Relaxed structures from a DFT study of Co substituting for Si at the (114)[1-10] symmetric tilt grain boundary in C11b MoSi2

They can include metastable forms and reference structures, such as a clean host or a free molecule. Learned potentials proposed many of the starting structures, and made any amorphous part.

A slab (48 Mo and 96 Si atoms, net moment 0.4 μB), relaxed in r2SCAN with the first 24 atoms held:
144
Lattice="6.792 -5.9819 0 6.792 5.9819 0 0 0 35.92" pbc="T T F"
Si 2.052 0.13 16.226
Si 6.58 0.13 16.226
Si 11.108 0.13 16.226
Si 6.548 -2.53 16.537
Si 4.284 3.452 16.537
Si 8.812 3.452 16.537
Mo 6.553 -5.111 17.121
Mo 4.289 0.871 17.121
Mo 8.817 0.871 17.121
Si 4.532 -1.551 17.494
Si 9.06 -1.551 17.494
Si 6.796 4.431 17.494
Si 7.612 -3.339 18.455
Si 5.348 2.643 18.455
Si 9.876 2.643 18.455
Mo 2.321 -0.945 18.718
Mo 6.849 -0.945 18.718
Mo 11.377 -0.945 18.718
Si 2.659 1.523 19.21
Si 7.187 1.523 19.21
Si 11.715 1.523 19.21
Si 4.719 -1.729 19.872
Si 9.247 -1.729 19.872
Si 6.983 4.253 19.872
Si 4.06 -2.68 6.529
Si 6.324 3.265 6.498
Mo 2.036 0.924 6.905
Mo 6.591 0.889 6.915
Mo 11.079 0.913 6.908
Si 1.996 -1.51 7.24
Si 6.607 -1.649 7.291
Si 11.036 -1.612 7.276
Si 6.571 -4.213 7.647
Si 4.303 1.744 7.681
Si 8.829 1.742 7.653
Mo 4.34 -0.816 8.265
Mo 8.838 -0.768 8.293
Mo 6.548 5.164 8.258
Si 8.834 -3.305 8.659
Si 4.35 -3.409 8.81
Si 6.592 2.577 8.8
Si 11.106 0.04 9.249
Si 2.054 0.079 9.219
Si 6.574 0.032 9.258
Mo 6.57 -2.515 9.737
Mo 4.323 3.471 9.729
Mo 8.842 3.484 9.7
Si 6.586 -5.055 10.199
Si 4.309 0.929 10.202
Si 8.846 0.913 10.209
Si 8.845 -1.655 10.68
Si 4.317 -1.644 10.688
Si 6.578 4.336 10.685
Mo 2.05 1.773 11.211
Mo 6.584 1.767 11.228
Mo 11.101 1.77 11.23
Si 2.051 -0.787 11.7
Si 6.585 -0.794 11.711
Si 11.105 -0.79 11.708
Si 6.581 -3.365 12.184
Si 4.315 2.618 12.18
Si 8.844 2.623 12.177
Mo 4.315 0.061 12.679
Mo 8.844 0.061 12.686
Mo 13.371 0.06 12.678
Si 4.315 -2.51 13.211
Si 8.842 -2.508 13.204
Si 6.577 3.472 13.209
Si 2.051 0.909 13.667
Si 6.579 0.902 13.681
Si 11.106 0.902 13.681
Mo 2.054 -1.633 14.178
Mo 6.581 -1.637 14.183
Mo 11.111 -1.636 14.182
Si 6.582 -4.228 14.678
Si 4.316 1.754 14.677
Si 8.845 1.756 14.676
Si 4.31 -0.773 15.112
Si 8.839 -0.775 15.114
Si 6.576 5.209 15.112
Mo 4.327 -3.342 15.629
Mo 8.855 -3.342 15.625
Mo 6.591 2.641 15.628
Mo 7.046 -5.199 20.28
Mo 4.782 0.784 20.281
Mo 9.31 0.784 20.281
Si 6.971 -2.633 20.78
Si 4.708 3.35 20.784
Si 9.235 3.35 20.785
Si 2.488 -0.048 21.237
Si 7.016 -0.044 21.238
Si 11.544 -0.048 21.237
Mo 4.738 -3.475 21.729
Mo 9.266 -3.475 21.728
Mo 7.002 2.51 21.736
Si 4.745 -0.903 22.273
Si 9.272 -0.902 22.273
Si 7.009 5.081 22.281
Si 7.003 -4.335 22.709
Si 4.739 1.649 22.715
Si 9.268 1.65 22.716
Mo 2.485 -1.771 23.216
Mo 7.014 -1.77 23.205
Mo 11.542 -1.771 23.214
Si 2.479 0.787 23.736
Si 7.008 0.795 23.746
Si 11.537 0.786 23.737
Si 4.743 -2.627 24.2
Si 9.277 -2.628 24.198
Si 7.012 3.361 24.214
Mo 0.218 -0.057 24.695
Mo 4.745 -0.062 24.684
Mo 9.276 -0.063 24.684
Si 7.008 -3.497 25.189
Si 4.749 2.513 25.235
Si 9.274 2.513 25.24
Si 2.476 -0.901 25.721
Si 7.01 -0.899 25.695
Si 11.542 -0.906 25.716
Mo 2.489 1.637 26.175
Mo 11.528 1.635 26.176
Mo 7.011 1.663 26.2
Si 4.76 -1.78 26.683
Si 9.263 -1.782 26.683
Si 7.01 4.235 26.719
Si 4.715 0.761 27.113
Si 9.294 0.762 27.119
Si 7.019 -5.158 27.203
Mo 7.009 -2.627 27.573
Mo 4.745 3.339 27.656
Mo 9.283 3.335 27.667
Si 7.011 -0.066 28.236
Si 11.56 -0.081 28.259
Si 2.463 -0.043 28.299
Si 9.256 -3.46 28.632
Si 4.739 -3.447 28.633
Si 7.017 2.662 28.739
Mo 4.794 -0.94 29.049
Mo 9.224 -0.952 29.054
Mo 7.014 5.152 29.055
Si 4.986 1.437 29.426
Si 9.067 1.431 29.439
Si 6.827 -4.284 29.65
Si 7.009 -1.884 30.081
